Computed values

- Al3Mo4Nb (No. 123), (100)-plane biaxial strain: -1.5%, cell clamped out of plane: PET-OMat-S (machine-learned potential) E_strain 9.928 meV per atom, mean biaxial stress (tension positive) -6.877 GPa
- Fe10CoPd (C2/m), -2% uniaxial strain along [010]: PET-OMat-S (machine-learned potential) E_strain 2.032 meV per atom, tension-positive uniaxial stress -2.706 GPa
- NiPtSi4Zr2 (No. 6), (100) in-plane biaxial strain of -1.5%: PET-OMat-S (machine-learned potential) E_strain 3.726 meV per atom, mean biaxial stress (tension positive) -2.461 GPa
- Cu2GaNi3 (No. 65), uniaxially strained by +3% along [001]: MACE-MPA-0 (machine-learned potential) E_strain 2.701 meV per atom, tension-positive uniaxial stress 2.541 GPa